[r2SCAN+rVV10] a (111) superlattice of perovskite BaTiO3 and CaTiO3, 3 and 1 cation planes in turn, stress-free (remark: not checked against measurements): E_form from 0.75 perovskite-type BaTiO3 and 0.25 perovskite-type CaTiO3 = 128.6 meV per formula unit
[harmonic transition-state theory on rev-vdW-DF2] surface reaction MoOF4_ads → MoOF3_ads + F_ads on Mo(110) with 7.1 × 10¹⁴ cm⁻² of preadsorbed CH3, 1.12 nm² cell (remark: this method missed its lab check on clean surfaces' barriers; the layer rearranges into a higher form than its reference, and a lower one may exist; the barrier may be too high, as the path starts above the reactants' lowest state; may be too fast, as any rise to the separated fragments isn't counted): log10 of the rate constant of the forward reaction in s⁻¹ at 200 °C = 8.2, log10 of the rate constant of the forward reaction in s⁻¹ at 300 °C = 9.0, log10 of the rate constant of the forward reaction in s⁻¹ at 400 °C = 9.6
[DD-PBE0 on HSE06 geometries] beta-gallium oxide in C2/m, gallium-site rhodium (Rh_{Ga}), charge +1, spin 1/2, on the Ga site with 6 O at a mean 2.00 Å, about Cs symmetry: integrated spin density summed over all Ga sites = 0.00 electrons, integrated spin density summed over all O sites = 0.28 electrons, integrated spin density summed over all Rh sites = 0.71 electrons
[r2SCAN+rVV10] tetragonal (P42/nmc) Hf0.5Zr0.5O2 with Gd on 12.5% of the cation sites and F on 6.25% of the anion sites, stress-free, one quasi-random Hf14Zr14Gd4O60F4 cell: Bader charge of Gd (average) = 2.22 e, Bader charge of Hf (average) = 2.74 e, Bader charge of Zr (average) = 2.70 e, Bader charge of O (average) = -1.36 e, Bader charge of F (average) = -0.81 e
[RPBE on rescaled r2SCAN geometries] OsSi (osmium monosilicide) in Pm-3m, free-standing (111) nanofilm (thickness 0.42 nm), 5 atomic layers, both faces Si-terminated, 300 K, current along [1-21] (remark: not checked against measurements): ballistic Landauer conductance per width = 4.82 G₀/nm, ballistic conductance normalised to cross-sectional area = 0.871 ×10¹⁵ S/m², per-area ballistic conductance ratio (G/A)/(G/A)_bulk = 1.79, conductivity relative to bulk at the same constant relaxation time = 0.971
[PBEsol ΔSCF on r2SCAN+rVV10 geometries] bare, unpassivated (100) TiN, Si atom (in C3H10NSi; bonded to N and 3 C) of the adsorbed product of the step SiMe3(NHSiMe3) → SiMe3* + NHSiMe3*, coverage 0.86 per nm² (remark: not checked against measurements; the program warned about the relaxation's electronic state; the product may have lower forms; the hole is probably overscreened in this small cell): core-level Si 2p3/2 binding-energy shift (relative to Si bonded to N and 3 C in gaseous SiMe3(NHSiMe3), after adding the adsorbate-free surface's work function) = -1.83 eV
[PBEsol on HSE06 geometries] zinc-blende silicon carbide, silicon-site gold (Au_{Si}), 3C polytype, charge 0, spin 3/2, about Td symmetry, nucleus: Si with 4 C at 1.85 to 1.89 Å, 3.12 Å from the atom with the most spin, mean of 12 alike (remark: the isotropic part lacks core polarization): isotropic part of the ²⁹Si hyperfine tensor = 1.90 MHz, anisotropic ²⁹Si hyperfine constant b (A∥ = a + 2b) = -0.28 MHz
[HSE06 on r2SCAN+rVV10 geometries] calcium and silicon co-doped GaN, hexagonal BN-like polymorph with planarity enforced, 8.33% and 8.33% of cation sites respectively, clamped to the wurtzite phase's (0001) plane at +2% biaxial strain, one quasi-random Ga40Ca4Si4N48 cell (remark: not checked against measurements): energy relative to the wz film = 458.8 meV per formula unit